Calculated properties

DFT (PBE) gives CoCuAl in Pm (at p = 7.5 GPa) a longest Al–neighbour distance in the first coordination sphere of 2.783 Å and a ΔV/V_0 of -4.724 %. DFT (PBE) predicts that NbTaAl6 in C2/m (-1% biaxial strain in the (001) plane) has a longest Al–neighbour distance in the first coordination sphere of 2.902 Å and a strain perpendicular to the (001) plane of 0.576 %.